Task: estimate the HSE06 result for Pb₆SiS₈ [F4̄3m].
Answer: volume 34.7 Å³/atom

Task: estimate the r2SCAN result for ordered Sn₀.₈Ge₀.₂Te [I4/mmm] (uniaxially strained by +1.5% along [001]).
Answer: volume 31.7 Å³/atom

Task: estimate the MACE-MPA-0 (machine-learned potential) result for Cs₅AgO₂Te [P4/mmm].
Answer: volume 40.2 Å³/atom

Task: estimate the r2SCAN result for BaCa₃Pt₆Cu₂ [R3m].
Answer: volume 18.7 Å³/atom

Q: What does PBEsol give for AuIn [Pnma] (+2.4% uniaxial strain along [100])?
A: The volume is 20.8 Å³/atom.

Task: estimate the HSE06 result for Hf₂CAs [P6₃/mmc] (under biaxial strain of -2% in the (0001) plane).
Answer: volume 15.4 Å³/atom

Q: What does HSE06 give for LiCo₂IO₆ [R3] (under biaxial strain of +1.5% in the (101̄0) plane)?
A: The volume is 9.9 Å³/atom.

Q: What does PBEsol give for Sc4AsS4 [C2/m] (+3% uniaxial strain along [100])?
A: The volume is 20.0 Å³/atom.